Simulation summary

Formula, System, Method, Remark, Result
AlAs (F-43m) at a substitutional Te doping level of 3.4×10²⁰ cm⁻³ (As-site dopant fraction x = 1.56%), "neutral dopants in a periodic supercell, undoped r2SCAN lattice parameters, without SOC", TASK on r²SCAN geometries, the same calculation in HSE06 missed its lab check, calculated doping-induced band gap change between the host-like band edges -0.031 eV
InGaZnO4:Si (R3m) at a doping concentration of 4.9×10²⁰ cm⁻³ (4% of Zn replaced), "Ga and Zn on separate crystal planes, periodically arranged neutral dopants, cell fixed to the undoped r2SCAN one, site point group m, spin-orbit interaction omitted", r²SCAN, the same calculation in HSE06 missed its lab check, calculated doping-induced band gap change between the host-like band edges -0.032 eV
InGaZnO4 (R3m) with Zr on 4% of the Zn sites (4.9×10²⁰ cm⁻³), "crystal with Ga and Zn in separate layers, periodic array of neutral dopants, at the undoped r2SCAN lattice, no spin-orbit coupling", LAK on r²SCAN geometries, the same calculation in HSE06 missed its lab check, calculated doping-induced band gap change between the host-like band edges 0.013 eV
InGaZnO4 (R3m) containing 3.1×10²¹ cm⁻³ of Br_O defects (6.25% of O sites), "Ga and Zn on distinct layers, neutral supercell dopants, site coordinated by 1 Ga + 3 Zn, host r2SCAN lattice constants, 3m site symmetry, SOC neglected", LAK on r²SCAN geometries, the same calculation in HSE06 missed its lab check; the structure may be peculiar to so small a cell, calculated doping-induced band gap change between the host-like band edges 0.279 eV
F-43m InP with [Ca_In] = 1.2×10²¹ cm⁻³ (6.25% of In sites), "periodic dopant array, charge state q = 0, cell fixed to the undoped r2SCAN+rVV10 lattice, no SOC", TASK on r²SCAN geometries, the same calculation in HSE06 missed its lab check, calculated doping-induced band gap change between the host-like band edges 0.155 eV
CdTe (F-43m) at a substitutional Na doping level of 4.5×10²⁰ cm⁻³ (Cd-site dopant fraction x = 3.12%), "periodic dopant array, charge state q = 0, cell fixed to the undoped r2SCAN+rVV10 lattice, no SOC", TASK on r²SCAN geometries, the same calculation in HSE06 missed its lab check, calculated doping-induced band gap change between the host-like band edges 0.056 eV
"HfS2 (P-3m1) with N replacing 2.08% of the S atoms, i.e. 6.2×10²⁰ N atoms per cm³", "bulk layered structure, periodically repeated neutral impurities, r2SCAN+rVV10 lattice of the pure host, spin-orbit coupling not included", TASK on r²SCAN+rVV10 geometries, the same calculation in HSE06 missed its lab check, calculated doping-induced band gap change between the host-like band edges 0.093 eV
2H-MoSe2 (P63/mmc) with Sb on 2.08% of the Se sites (6.7×10²⁰ cm⁻³), "bulk layered crystal, periodic array of neutral dopants, at the undoped r2SCAN+rVV10 lattice, no spin-orbit coupling", TASK on r²SCAN+rVV10 geometries, the same calculation in HSE06 missed its lab check, calculated doping-induced band gap change between the host-like band edges -0.057 eV
α-Ga2O3 (R-3c) with a 3.12% W fraction on the Ga sublattice (1.3×10²¹ cm⁻³), "periodic neutral dopants, r2SCAN lattice of the undoped material, dopant site symmetry 3, SOC not included", HSE06 on r²SCAN geometries, not checked against measurements; other states lie between the host-like edges, calculated doping-induced band gap change between the host-like band edges 0.121 eV; calculated occupied–unoccupied gap of the doped cell on the sampled k-grid 0.872 eV
ZnSe (F-43m) at a substitutional Al doping level of 3.4×10²⁰ cm⁻³ (Zn-site dopant fraction x = 1.56%), "neutral dopants in a periodic supercell, undoped r2SCAN lattice parameters, without SOC", TASK on r²SCAN geometries, the same calculation in HSE06 missed its lab check, calculated doping-induced band gap change between the host-like band edges -0.023 eV
BAs (F-43m) with Mg on 3.12% of the B sites (1.1×10²¹ cm⁻³), "periodic array of neutral dopants, at the undoped r2SCAN lattice, no spin-orbit coupling", LAK on r²SCAN geometries, the same calculation in HSE06 missed its lab check, calculated doping-induced band gap change between the host-like band edges -0.203 eV
F-43m InAs with [Pb_In] = 1.1×10²¹ cm⁻³ (6.25% of In sites), "periodic dopant array, charge state q = 0, cell fixed to the undoped r2SCAN+rVV10 lattice, no SOC", HSE06 on r²SCAN geometries, not checked against measurements; its carriers are neither clearly free nor bound, calculated doping-induced band gap change between the host-like band edges -0.250 eV